According to RPBE on r2SCAN+rVV10 geometries, a shorted capacitor of polar (Pca21) Hf0.5Zr0.5O2 (001) between W(110) electrodes (8 cation planes thick, ordered alloy, bcc W strained to fit the film, abrupt single-domain model, polarization counted from cubic fluorite, with 1/2 O removed and 1/2 F added for each outermost cation at its top interface) (remark: not checked against measurements; such voltages were far off in lab checks, mostly with the wrong sign) has a (φn^top − φn^bottom)/e at zero displacement field of -0.15 V.
According to r2SCAN+rVV10, a short-circuited Mo(110)/wurtzite Al0.67Sc0.33N(0001)/Mo(110) capacitor (8 cation planes thick, ordered alloy with zigzag chains of the rarer cation, bcc Mo strained to fit the film, abrupt single-domain model, with Sc in place of all the outermost cations at its top interface) (remark: not checked against measurements; carriers spilled into the film in r2SCAN+rVV10, so barriers and fields reflect a pinned band edge, not the interface; such voltages were far off in lab checks, mostly with the wrong sign) has a (φn^top − φn^bottom)/e at zero displacement field of -0.36 V.
At the RPBE on r2SCAN+rVV10 geometries level, a shorted capacitor of polar (Pca21) HfO2 (001) between Ti-ended TiN(111) electrodes (8 cation planes thick, rock-salt TiN strained to fit the film, abrupt single-domain model, polarization counted from cubic fluorite, with 1/2 O added for each outermost cation at its top interface) (remark: not checked against measurements; such voltages were far off in lab checks, mostly with the wrong sign) shows a (φn^top − φn^bottom)/e at zero displacement field of -0.24 V.
At the PBEsol on r2SCAN+rVV10 geometries level, a ferroelectric Pca2_1 Hf0.5Zr0.5O2(001) film sandwiched between Mo(110) electrodes under short-circuit conditions (8 cation planes thick, ordered alloy, bcc Mo strained to fit the film, abrupt single-domain model, polarization counted from cubic fluorite, with W in place of all the outermost cations and 1 O added for each outermost cation at its top interface) (remark: not checked against measurements; such voltages were far off in lab checks, mostly with the wrong sign) shows a (φn^top − φn^bottom)/e at zero displacement field of 0.51 V.
At the RPBE on r2SCAN+rVV10 geometries level, a ferroelectric Pca2_1 HfO2(001) film sandwiched between W(110) electrodes under short-circuit conditions (8 cation planes thick, bcc W strained to fit the film, abrupt single-domain model, polarization counted from cubic fluorite, with 1/2 O added for each outermost cation at its top interface) (remark: not checked against measurements; such voltages were far off in lab checks, mostly with the wrong sign) shows a (φn^top − φn^bottom)/e at zero displacement field of -0.01 V.
According to LDA on r2SCAN+rVV10 geometries, a shorted capacitor of polar (Pca21) Hf0.5Zr0.5O2 (001) between Ti-ended TiN(111) electrodes (8 cation planes thick, ordered alloy, rock-salt TiN strained to fit the film, abrupt single-domain model, polarization counted from cubic fluorite, with Y in place of all the outermost cations and 1/2 O removed for each outermost cation at its top interface) (remark: not checked against measurements; such voltages were far off in lab checks, mostly with the wrong sign) has a (φn^top − φn^bottom)/e at zero displacement field of 0.65 V.
At the LDA on r2SCAN+rVV10 geometries level, a ferroelectric Pca2_1 HfO2(111) film sandwiched between Ru(0001) electrodes under short-circuit conditions (6 cation planes thick, hcp Ru strained to fit the film, abrupt single-domain model, polarization counted from cubic fluorite, with 1/2 O added and 1/2 H added for each outermost cation at its top interface) (remark: not checked against measurements; such voltages were far off in lab checks, mostly with the wrong sign) shows a (φn^top − φn^bottom)/e at zero displacement field of 0.17 V.
According to LDA on r2SCAN+rVV10 geometries, the Ru(0001)/w-Al0.67Sc0.33N(0001)/Ru(0001) junction in short circuit (8 cation planes thick, ordered alloy with zigzag chains of the rarer cation, hcp Ru strained to fit the film, abrupt single-domain model, with 1/3 N added for each outermost cation at its top interface) (remark: not checked against measurements; such voltages were far off in lab checks, mostly with the wrong sign) has a (φn^top − φn^bottom)/e at zero displacement field of 0.36 V.
At the r2SCAN+rVV10 level, t-PbZr0.5Ti0.5O3(001) (space group P4mm) between TiC(001) electrodes in short circuit (16 cation planes thick, ending in (Zr,Ti)O2 below and PbO above, ordered alloy, rock-salt TiC strained to fit the film, abrupt single-domain model) (remark: not checked against measurements; the electrode is strained by up to 7.7%; carriers spilled into the film in r2SCAN+rVV10, so barriers and fields reflect a pinned band edge, not the interface; such voltages were far off in lab checks, mostly with the wrong sign) shows a (φn^top − φn^bottom)/e at zero displacement field of 0.24 V.
According to TASK on r2SCAN+rVV10 geometries, a shorted FeCAP made of (001)-oriented Pca21 Hf0.5Zr0.5O2 and (100)-oriented, oxygen-terminated IrO2 electrodes (8 cation planes thick, ordered alloy, rutile IrO2 strained to fit the film, abrupt single-domain model, polarization counted from cubic fluorite, with 1/2 N added for each outermost cation at its top interface) (remark: not checked against measurements; an electrode reconstructed; such voltages were far off in lab checks, mostly with the wrong sign) has a (φn^top − φn^bottom)/e at zero displacement field of 0.42 V.
At the PBEsol on r2SCAN+rVV10 geometries level, a metal-ferroelectric-metal stack of (111)-oriented Pca2_1 Hf0.5Zr0.5O2 and Ir(111) electrodes at zero bias (6 cation planes thick, ordered alloy, fcc Ir strained to fit the film, abrupt single-domain model, polarization counted from cubic fluorite, with 1/2 O removed for each outermost cation at its top interface) (remark: not checked against measurements; such voltages were far off in lab checks, mostly with the wrong sign) shows a (φn^top − φn^bottom)/e at zero displacement field of -0.17 V.
At the TASK on r2SCAN+rVV10 geometries level, a ferroelectric Pca2_1 Hf0.5Zr0.5O2(111) film sandwiched between Ru(0001) electrodes under short-circuit conditions (6 cation planes thick, ordered alloy, hcp Ru strained to fit the film, abrupt single-domain model, polarization counted from cubic fluorite, with Pt in place of the metal of the electrode's first plane at its top interface) (remark: not checked against measurements; such voltages were far off in lab checks, mostly with the wrong sign) shows a (φn^top − φn^bottom)/e at zero displacement field of 0.33 V.